Crystal & Space group & Case & Theory & Remark & Surface formation energy [J/m^2] \\
\hline
indium gallium selenide InGaSe₃ & P6₁ & (112̄0) face & r2SCAN+rVV10 & - & 0.47 \\
SnHf₂N MAX phase(101̄2) surface & P6₃/mmc & - & r2SCAN meta-GGA & - & 1.45 \\
AlCuSeS(102) surface & I2₁2₁2₁ & - & r2SCAN meta-GGA & - & 0.60 \\
Zn2Sn2Sb3P & C2 & (20-1) surface & r2SCAN meta-GGA & - & 0.59 \\
N & P42/mnm & (102) surface & r2SCAN+rVV10 & - & 0.05 \\
hafnium molybdenum oxide HfMoO₄ & Cmmm & (010) face & r2SCAN meta-GGA & - & 1.03 \\
La-Pt-Al compound La₂Pt₄Al₃ & Cmce & (010) face & r2SCAN meta-GGA & - & 1.19 \\
magnesium platinum silicide Mg₂PtSi₂ & C2/m & (001) face & r2SCAN meta-GGA & - & 1.12 \\
Li2ZrTeO6 & R3 & (01-12) surface & r2SCAN meta-GGA & may be polar & 1.44 \\
CdInSbTe & Pca21 & (100) surface & r2SCAN+rVV10 & - & 0.41 \\
MnZn₄Se₄S(152) surface & Imm2 & - & r2SCAN meta-GGA & - & 0.47 \\
mercury beryllium sulfide Hg₄BeS₅ & I4̄ & (110) face & r2SCAN+rVV10 & - & 0.51 \\